Calculated properties

According to r²SCAN, Sr3In2P4 (Pnnm) has a V/N of 27.1 Å3/atom.
According to r²SCAN, Ba5Sb2O2 (C2/m) has a V/N of 34.3 Å3/atom.
According to r²SCAN, Ag2CdSiTe2S2 (C2) has a V/N of 26.4 Å3/atom.
At the r²SCAN level, BaGa2O3S (Imm2) shows a V/N of 17.5 Å3/atom.